compound, space group, case, method, remark, result
vanadium nitride VN, "P-6m2, hexagonal", "Fe diffusion by exchange with a vacancy, N-site species + V_N pair, chemical-potential range cut off by elemental precipitation or spontaneous vacancies, stability against other compounds not imposed", optB86b-vdW on r²SCAN geometries, the same calculation in r2SCAN missed its lab check; an upper bound; diffusion in real samples may be far faster, activation energy for diffusion including vacancy formation in the vanadium-rich limit 3.02 eV; activation energy for diffusion including vacancy formation in the nitrogen-rich limit 5.76 eV
"thermal ALD of TiSi2 on Si-terminated C54-TiSi2(111) from Ti(N(CH3)2)2Cl2, then SiH2I2", -, "doses: 10 Pa for 2 s then 100 Pa for 10 s, with 5 s purges", a mean-field microkinetic model on optB88-vdW//rev-vdW-DF2 (worse than guessing on published processes), "this model missed its lab check; growth from the precursor alone may be false; the model has no sink for the precursor's carbon, so any that stays limits growth; some by-products' volatility is assumed; saturation is unsure, as dense layers rebuild the surface; no growth of TiSi2, with solid C favoured; that may be false, as this functional puts deposition too far uphill; the precursor alone deposits more if its residues can form a compound", net Si gain per ALD cycle at a substrate temperature of 300 °C 0.0097 atoms/nm²; net Ti gain per ALD cycle at a substrate temperature of 300 °C 0.00 atoms/nm²; net Si gain per ALD cycle at a substrate temperature of 400 °C 0.017 atoms/nm²; net Ti gain per ALD cycle at a substrate temperature of 400 °C 0.0083 atoms/nm²
"fluorinated monoclinic HfO2(-111), with 18.3 F per nm²", -, "N atom (bonded to 2 C and Ta; N-C 1.45 to 1.46 Å, N-Ta 1.94 Å; one of 2 alike) of intact adsorbed Ta(NMe2)5, coverage 0.76 per nm²", r²SCAN ΔSCF on r²SCAN+rVV10 geometries, "its lab check passed, but had no case like this; the surface is metastable, as it has a lower form; a bond of the surface opens", BE(N 1s) relative to E_vac of the surface prior to adsorption (single-line experimental calibration) 406.45 eV
"Si(100)-(2×1), with one F on each dimer atom", -, "one impact of a neutral 15 eV Ar atom, incident along the normal, aimed at a point 0.1 Å from the middle of the widest gap between the top atoms, on a line that passes 1.89 Å from Si 1.2 Å below the top and 0.15 Å from Si 2.5 Å below the top, slab at 0 K, at the moment of the greatest force on the projectile", r²SCAN+rVV10 on r²SCAN geometries, "not checked against measurements; one trajectory, not a mean", system potential energy measured from that of the unperturbed target and the free projectile 8.83 eV
zinc-blende GaAs, -, "B_{Ga}-v_{As} pair, charge 0, spin 1/2, about Cs symmetry, nucleus: Ga with 4 As at 2.45 to 2.49 Å, 3.92 Å from the atom with the most spin, mean of 2 alike", HSE06, this charge is never the stable one; the isotropic part lacks core polarization, A_iso(⁶⁹Ga) 48.9 MHz; Ga-69 dipolar hyperfine constant A_dip (A∥ = A_iso + 2A_dip) 1.25 MHz
RhCp(CO)2 adsorbed on Rh(211) precovered with 7.9 NH per nm², -, 1.78 nm² cell, rev-vdW-DF2, "this method missed its lab check on clean surfaces; an adsorbate's ring lies on the surface, and has nearly left its metal; a bond is so stretched that an adsorbate may be little more than its pieces; it may split as it lands", ΔE_ads relative to the clean surface (positive = weaker adsorption) 1.82 eV
O(2×1)/W(110) with threefold-hollow adsorption at θ_O = 0.5, -, "N atom (in C2H6N; bonded to 2 C, and to 2 W of the surface) of the adsorbed product of the step Hf(NMe2)4 → Hf(NMe2)3* + NMe2*, at a coverage of 0.88/nm²", PBEsol ΔSCF on r²SCAN+rVV10 geometries, not checked against measurements; the product may have lower forms, work-function-corrected N 1s BE shift (adsorbate-free surface Φ added) relative to N bonded to 2 C and Hf in gas-phase TDMAHf 0.73 eV
the reaction Ir(CO)* → Ir* + CO* on Ir(100), -, -, r²SCAN+rVV10//rev-vdW-DF2, this method puts whole depositions too far uphill, "reaction energy relative to isolated adsorbed species, without coadsorbate interactions -0.08 eV"